| compound | symmetry | case | functional | remark | near-Fermi-level density of states (DOS, window half-width ≈ 0.2 eV) [states/eV per atom] |
|---|---|---|---|---|---|
| ordered Ta0.75Nb0.25S2 | No. 164 | sheet, 2 layers | r2SCAN+D3(BJ) | doubtful | 0.481 |
| tantalum tin selenide (TaSn3Se8) | No. 10 | sheet, 2 layers | GGA-PBEsol | - | 0.166 |
| zirconium boride (ZrB2) | - | (11-20) film, about 9 Å thick, with Ti for the outermost Zr | r2SCAN+rVV10 | - | 0.436 |
| Ni2GeSi | P21/m | (010) surface, 6.9 Å film | GGA-PBEsol | - | 0.447 |
| Mo | Im-3m | (110) surface, 6.6 Å film | WC | - | 1.020 |
| titanium aluminum nitride (Ti3AlN4) | No. 156 | (11-20) face, 8.0 Å film | GGA-PBE | - | 0.408 |
| cobalt tungsten phosphide (CoWP) | No. 62 | (001) face, 6.7 Å film | GGA-PBEsol | - | 0.703 |
| TiTaGe2 | Amm2 | (010) surface, 9.1 Å film | GGA-PBE | - | 0.825 |